compound; system; method; remark; result
6L WS2 with layer sequence AbA–BcB–AbA–CaC–BcB–CaC (bottom to top); stacking notation starts at the bottom, capitals mark anions; rev-vdW-DF2 with spin-orbit coupling; not checked against measurements; "difference in mean electrostatic potential at the atomic sites (layer 2 minus layer 1, counted from the bottom) -50.7 mV; difference in mean electrostatic potential at the atomic sites (layer 3 minus layer 2, counted from the bottom) 59.8 mV; difference in mean electrostatic potential at the atomic sites (layer 4 minus layer 3, counted from the bottom) 60.7 mV; difference in mean electrostatic potential at the atomic sites (layer 5 minus layer 4, counted from the bottom) 60.1 mV; difference in mean electrostatic potential at the atomic sites (layer 6 minus layer 5, counted from the bottom) -67.9 mV"
V_O in a-In-Zn-O (In:Zn = 1:3); -; HISS + transition-state theory with r2SCAN prefactors; "a learned potential made the glass; not checked against measurements"; std. dev. over samples of the defect's diffusion activation energy, q = +2, 100–400 °C 0.23 eV
amorphous SnO2; reaction Sn-O + H2O → Sn-OH + H-O of one molecule with one Sn-O bond, at one 2.05 Å bond picked as typical, with the attacked Sn bonded to 6 O, and the leaving O to 3 Sn at angles of 102° and 130° to the bond; r2SCAN+rVV10; "not checked against measurements; a learned potential made the glass; other bonds change too; the search is unsure in glasses with a metal; includes a lasting rearrangement of the glass"; reactant complex energy with respect to the isolated molecule and the empty glass 1.32 eV
gas-phase dissociation Fe(CO)3(thf)⁺ → Fe(CO)3 + THF⁺; thf: tetrahydrofuran; ωB97M-V//ωB97X-D3(BJ); "not checked against measurements; a ground state's spin is unsure"; dissociation energy at 0 K 4.41 eV